Calculated properties

According to r2SCAN meta-GGA, Pt$_{7}$Ir$_{2}$B (R3m) has an atomic volume of 14.3 A^3/atom.
At the rev-vdW-DF2 level, PdTeI (P4$_{2}$/mmc) shows a formation energy of -0.30 eV per atom.
According to r2SCAN meta-GGA, Mn2Ni2N (P4/mmm) has a crystallographic density D$_{x}$ of 7.23 g/cc, an atomisation energy per atom of 4.40 eV per atom and a density of states at the Fermi energy of 0.403 per eV per atom.
At the DFT (PBE) level, AuCs$_{4}$Sb (I4$_{1}$/amd) shows a crystallographic density D$_{x}$ of 3.91 g/cc, an energy relative to the most stable decomposition products of -8 meV/atom and an atomisation energy per atom of 1.80 eV per atom.
According to r2SCAN+rVV10, Zn$_{8}$Cs$_{3}$Sb$_{4}$As$_{4}$ (P4/mmm) has a magnetic moment per atom of 0.00 μ_B/atom.
At the DFT (PBE) level, HgPd$_{2}$Gd (Fm$\bar{3}$m) shows a crystallographic density D$_{x}$ of 11.87 g/cc, an energy relative to the most stable decomposition products of 35 meV/atom, an atomisation energy per atom of 3.48 eV per atom and a density of states at the Fermi energy of 0.56 per eV per atom.
At the PBE0 level, Rb$_{2}$CsF$_{6}$ (C2/m) shows a maximum atomic magnetic moment μ$_{max}$ of 0.48 Bohr magnetons, a J$_{s}$ of 0.06 T and a FM stabilisation energy against the most favourable competing order of 0.0 meV per magnetic atom.
At the r2SCAN+U level, inverse spinel Al$_{2}$NiO$_{4}$ (Imma) shows a magnetic moment per atom of 0.00 μ_B/atom.
According to DFT (PBE), Al$_{3}$Mo$_{2}$Si (C2) has a crystallographic density D$_{x}$ of 5.59 g/cc, an energy relative to the most stable decomposition products of 63 meV/atom, an atomisation energy per atom of 4.88 eV per atom and a density of states at the Fermi energy of 0.42 per eV per atom.
According to DFT (PBE), BiLi$_{3}$Se$_{3}$ (P6$_{3}$) has a crystallographic density D$_{x}$ of 3.93 g/cc and an atomisation energy per atom of 3.05 eV per atom.
According to HSEsol, LiBiSe2 (Fd-3m) has a formation energy of -0.79 eV per atom.
At the r2SCAN+U level, MnLiF$_{4}$ (P1) (remark: the magnetic order is undecided) shows a maximum atomic magnetic moment μ$_{max}$ of 3.27 Bohr magnetons, a J$_{s}$ of 0.41 T and a FM stabilisation energy against the most favourable competing order of 0.0 meV per magnetic atom.
At the PBEsol+DMFT at 600 K with a fixed double counting level, Ta4MnB5 (Cmcm) (double counting: fixed, kelvin: 600) shows a percentage of magnetic-ion-derived states at the poorer edge of the DMFT gap E$_{g}$, reported as 0 if E$_{g}$ is zero or set by a wide band of 0.0 %.
At the r2SCAN meta-GGA level, RhNdAs (I4$_{1}$md) (remark: 4f moments left out) shows a magnetic moment per atom of 0.00 μ_B/atom.
At the HSE06 hybrid DFT level, Li2InAlS4 (Pc) shows a calculated E$_{g}$^dir of 4.06 eV.
According to r2SCAN meta-GGA, Lu$_{5}$NaC$_{2}$O$_{4}$ (C2/m) has an atomic volume of 13.6 A^3/atom.
According to DFT (PBE), SnCo$_{5}$Mn$_{4}$ (R$\bar{3}$m) has a crystallographic density D$_{x}$ of 8.52 g/cc, an energy relative to the most stable decomposition products of 17 meV/atom, an atomisation energy per atom of 4.41 eV per atom and a density of states at the Fermi energy of 0.65 per eV per atom.
According to r2SCAN meta-GGA, Ga$_{5}$Co$_{2}$Fe (P4$_{2}$/m) has a maximum atomic magnetic moment μ$_{max}$ of 2.93 Bohr magnetons, a J$_{s}$ of 0.39 T, an abs((N_↑ − N_↓)/(N_↑ + N_↓)) at E$_{F}$ of 54 % and a FM stabilisation energy against the most favourable competing order of 10.6 meV per magnetic atom.
At the HSE06 hybrid DFT level, PdIF (I4mm) shows a calculated bandgap of 1.11 eV.
According to r2SCAN+rVV10, HgB$_{2}$S$_{4}$ (Ama2) has a crystallographic density D$_{x}$ of 4.97 g/cc, an energy relative to the most stable decomposition products of 108 meV/atom and an atomisation energy per atom of 3.97 eV per atom.
According to DFT (PBE), RePtB2 (R-3m) has a calculated bandgap of 0.00 eV.
According to r2SCAN meta-GGA, ordered Ba$_{0.5}$Sr$_{0.5}$O (P4/mmm) has a bulk modulus K of 81 GPa.
According to r2SCAN+U+rVV10, MnCa$_{2}$SbO$_{6}$ (P$\bar{1}$) has a maximum atomic magnetic moment μ$_{max}$ of 3.35 Bohr magnetons, a J$_{s}$ of 0.40 T and a FM stabilisation energy against the most favourable competing order of 1 meV per magnetic atom.
According to HSE06 hybrid DFT, Li2ZnB2O5 (P1) has an atomic volume of 9.5 A^3/atom.